Computed values

DFT-r2SCAN run on Al (#225), interstitial I (I_i), I on the Al site with the host atom pushed off it, p(HI) = p(H2) = 1 bar, assuming no compound formation (remark: not checked against measurements; the small cell strains the interstitial, raising its energy) finished: common logarithm of the equilibrium I-to-host atom ratio in solid solution at 100 °C = -94.0, common logarithm of the equilibrium I-to-host atom ratio in solid solution at 400 °C = -53.8, common logarithm of the equilibrium I-to-host atom ratio in solid solution at 800 °C = -35.1